{"compound": "GeP2", "space_group": "Pbam", "system": "start: r²SCAN", "method": "GW (G₀W₀@r²SCAN)", "calculated band gap [eV]": 2.0}
{"compound": "CsCr2Cl3F3", "space_group": "P-1", "method": "r²SCAN+U+rVV10", "remark": "the magnetic order is undecided", "net magnetic moment [μB/atom]": 0.8}
{"compound": "Na2CaBe2F8", "space_group": "C2/c", "method": "r²SCAN0", "net magnetic moment [μB/atom]": 0.0}
{"compound": "Ba4AlSbO8", "space_group": "Cmmm", "method": "DFT (r2SCAN)", "net magnetic moment [μB/atom]": 0.0}
{"compound": "Pr2Co2Al", "space_group": "C2/c", "method": "DFT (PBE)", "density [g/cm³]": 6.95, "energy above competing phases [meV/atom]": 50, "states at Fermi level [per eV per atom]": 0.87}
{"compound": "Ra2LaBiO6", "space_group": "R-3", "method": "hybrid DFT (HSE06)", "calculated least direct gap [eV]": 3.76}
{"compound": "NaLa2OsO6", "space_group": "P21/c", "method": "DFT (r2SCAN)", "largest atomic moment [μB]": 1.36, "magnetisation [T]": 0.00, "lead of parallel spins over the best other order [meV per magnetic atom]": -12}
{"compound": "Ti3Bi", "space_group": "Cmcm", "system": "NSP calculation", "method": "DFT (r2SCAN)", "density [g/cm³]": 7.91, "cohesive energy [eV/atom]": 4.23, "states at Fermi level [per eV per atom]": 1.13}